DFT results

- aqueous complexation equilibrium Ag(C₂H₈N₂)(H₂O)₂⁺ + C₂H₈N₂ = Ag(C₂H₈N₂)₂⁺ + 2 H₂O, ligand, in any protonation state: ethylenediamine: PBE0-D3(BJ)/SMD//B3LYP-D4 with no outer waters (remark: the same calculation in ωB97M-V/SMD missed its lab check; the method's mean absolute error on like measurements is 10.0 log units) log10 of the binding constant at 25 °C 7.5
- Ti3SiC2 (P63/mmc), Ta migration by the interstitial mechanism: PBEsol on r2SCAN geometries (remark: not checked against measurements) migration barrier (within the (001) plane) 0.72 eV, solution energy at the highest saddle (against bulk Ta) 3.19 eV, energy of the true interstitial above the lowest form, where it takes a host atom's site 0.45 eV, migration barrier as a true interstitial, never resting on a host atom's site 0.91 eV
- Ir(211) precovered with 5.5 O/nm², with cyclo[CCHCHCHCH] adsorbed, supercell area of 1.09 nm²: rev-vdW-DF2 (remark: this method missed its lab check on clean surfaces) formation energy (against CH4(g) and H2(g)) 4.90 eV, change in adsorption energy from the clean surface (positive if weaker) 0.87 eV
- OH-terminated α-cristobalite SiO₂(101) bearing 4.9 single Si–OH groups per square nanometer, N atom (in CH6AlN2; bonded to 2 H and N, and to Si of the surface) of the adsorbed product of the step O-AlMe2* + N2H4 → O-AlMe(NHNH2)* + CH4 (earlier: AlMe3 monomer binds at O-H and loses Me as CH4), 0.61 nm⁻² coverage: r2SCAN on r2SCAN+rVV10 geometries (remark: the product may have lower forms) Bader charge of N (ground state) -0.94 e, Bader charge of N (with the core hole, counting its charge) -1.03 e, adsorbate's gain of Bader electrons with the core hole (which overstates the charge transfer) 0.16